formula; space group; system; theory; remark; ΔE_rxn per atom removed (overall reaction) [eV]
fluorinated monoclinic HfO2(-111), with 18.3 F per nm²; -; "reaction Hf* + 4 F* + 2 Sn(acac)2(g) → Hf vacancy + HfF2(acac)2(g) + 2 SnF(acac)(g) at a top Hf atom (originally bonded to 6 F; already out on the surface, 6.3 Å from its lattice site), in a rebuilt form of the surface, 1.31 nm² cell"; HSE06-D3(BJ)//r2SCAN+rVV10; "r2SCAN+rVV10 missed its lab check on which materials etch; the surface has many rebuilt forms, and lower ones may exist; the surface is metastable, as it has a lower form"; 1.45
(-111)-oriented β-ZrF4 surface; -; reaction Zr* + 4 F* + 3 C2H6(g) → Zr vacancy + ZrF(C2H5)3(g) + 3 HF(g) at a top Zr atom (originally bonded to 6 F), 1.80 nm² cell; r2SCAN+rVV10; this method missed its lab check on which materials etch; 10.34
amorphous ZrF4; -; reaction Zr* + 4 F* + 4 SiBr4(g) → Zr vacancy + ZrBr4(g) + 4 SiFBr3(g) at a top Zr atom (originally bonded to 6 F), 1.39 nm² cell; ωB97M-V//r2SCAN+rVV10; "r2SCAN+rVV10 missed its lab check on which materials etch; one site of one small amorphous model"; 1.68
LaCl3(10-10) facet; -; reaction La* + 3 Cl* + 3 CH3OH(g) → La vacancy + La(OCH3)3(g) + 3 HCl(g) at a top La atom (originally bonded to 8 Cl), 1.96 nm² cell; rev-vdW-DF2//r2SCAN+rVV10; r2SCAN+rVV10 missed its lab check on which materials etch; 6.05
surface-fluorinated bixbyite Y2O3(111) (F coverage: 3.1 atoms/nm²); -; reaction Y* + 3 F* + 3 HI(g) → Y vacancy + YI3(g) + 3 HF(g) at a top Y atom (originally bonded to 3 O and 3 F), 1.94 nm² cell; HSE06-D3(BJ)//r2SCAN+rVV10; r2SCAN+rVV10 missed its lab check on which materials etch; 8.51
bulk La2O3; P-3m1; etch reaction 1/2 La2O3(s) + 3 HCl(g) + PMe3(g) → LaCl3(PMe3)(g) + 1.5 H2O(g); RPBE//r2SCAN+rVV10; only r2SCAN+rVV10 has a lab check's verdict; -1.42
bulk LaF3; P-3c1; etch reaction LaF3(s) + 2 NH3(g) → LaF(NH2)2(g) + 2 HF(g); ωB97M-V//r2SCAN+rVV10; only r2SCAN+rVV10 has a lab check's verdict; 7.81
bulk solid phase of GaF3; R-3c; etch reaction GaF3(s) + 3 H2(g) → GaH3(g) + 3 HF(g); r2SCAN+rVV10; -; 4.88
NiF2(110) facet; -; reaction Ni* + 2 F* + Zn(C2H5)2(g) → Ni vacancy + NiF(C2H5)(g) + ZnF(C2H5)(g) at a top Ni atom (originally bonded to 5 F), 1.20 nm² cell; rev-vdW-DF2//r2SCAN+rVV10; "r2SCAN+rVV10 missed its lab check on which materials etch; another spin state is close in energy"; 3.40
ZnF2(101) facet; -; reaction Zn* + 2 F* + 2 Hhfac(g) → Zn vacancy + Zn(hfac)2(g) + 2 HF(g) at a top Zn atom (originally bonded to 5 F), 1.32 nm² cell; rev-vdW-DF2//r2SCAN+rVV10; "r2SCAN+rVV10 missed its lab check on which materials etch; a structure isn't fully relaxed"; 1.99
bulk solid phase of MgF2; P42/mnm; etch reaction MgF2(s) + 2 HI(g) → MgI2(g) + 2 HF(g); RPBE//r2SCAN+rVV10; only r2SCAN+rVV10 has a lab check's verdict; 2.56
Ni(111) + adatom; -; reaction Ni* + 2 HCl(g) + pyridine(g) → NiCl2(py)(g) + H2(g) (py = pyridine) at the added Ni atom (originally bonded to 3 Ni), 1.30 nm² cell; r2SCAN+rVV10; not checked against measurements; -1.69
bulk solid phase of BaF2; Fm-3m; etch reaction BaF2(s) + CO(g) → BaF2(CO)(g); ωB97M-V//r2SCAN+rVV10; only r2SCAN+rVV10 has a lab check's verdict; 3.93
6-fold site of α-AlF3(01-12); -; reaction Al* + 3 F* + pyridine(g) → Al vacancy + AlF3(py)(g) (py = pyridine) at a top Al atom (originally bonded to 6 F), 1.92 nm² cell; r2SCAN+rVV10; not checked against measurements; 3.75
bulk solid phase of CoCl2; R-3m; etch reaction CoCl2(s) + 2 Hdmae(g) → Co(dmae)2(g) + 2 HCl(g) (dmae = 2-dimethylaminoethoxide); HSE06-D3(BJ)//r2SCAN+rVV10; only r2SCAN+rVV10 has a lab check's verdict; 2.65
amorphous HfOF2; -; reaction Hf* + 4 F* + Zn(C2H5)2(g) → Hf vacancy + HfF3(C2H5)(g) + ZnF(C2H5)(g) at a top Hf atom (originally bonded to 6 F), 1.39 nm² cell; HSE06-D3(BJ)//r2SCAN+rVV10; "r2SCAN+rVV10 missed its lab check on which materials etch; one site of one small amorphous model"; 3.56